Simulation summary

| formula | system | functional | remark | interatomic distance between the newly bonded O and H atoms in the product [Å] |
|---|---|---|---|---|
| amorphous SiO2 with a surface OH concentration of 4.1 × 10¹⁴ cm⁻² | etch step (*O)SiF3 + H2S(g) → *OH + SiF3(SH)(g) (H2S breaking the last Si-O back bond; once the site has reacted with 2 HF), Si site with initial Si-F bond lengths of 1.56, 1.57 and 1.57 Å and Si-O of 1.60 Å, cleavage of the 1.60 Å bond, 1.45 nm² surface cell | r²SCAN+rVV10 | one patch of a glass that a learned potential made; one site of one small amorphous model; the surface is metastable, as it has a lower form | 0.97 |